4H-SiC by hybrid DFT (HSE06) → calculated energy band gap 3.2 eV; vs measured: band gap = 3.26 eV (4H, indirect)
LaLuScCd3 (I4/mmm) by hybrid DFT (HSE06) → calculated energy band gap 0.0 eV
Sc2In2Y3N7 (R3m) by hybrid DFT (HSE06) → calculated energy band gap 1.9 eV
monoclinic TlNbO4 (P2/c) by DFT (PBEsol) → calculated energy band gap 2.2 eV
triclinic GaB4As3PSb (P1) by DFT (PBEsol) → calculated energy band gap 0.8 eV
orthorhombic LuTaN2O (Ima2), using the LaTaN2O cell parameters by hybrid DFT (HSE06) → calculated energy band gap 2.4 eV
rhombohedral SrTiF6 (R-3m) by r²SCAN0 → calculated energy band gap 7.7 eV
trigonal PtSeTe (P-3m1) by r²SCAN+rVV10 → calculated energy band gap 0.0 eV